Computed values

When V2Pt3Se5Te5 (space group Cm, no. 8) is calculated with r²SCAN+D3(BJ), the average spacing between adjacent layers is 5.763 Å.

When a neutral La vacancy defect (Vac_La) in ordered LaAs0.5Sb0.5 (space group P6_3/mmc, no. 194) (relative to the pure elements, supercell of 32 atoms) is calculated with HSE (remark: doubtful: it includes the strain energy of another functional's geometry), the formation enthalpy is 6.28 eV.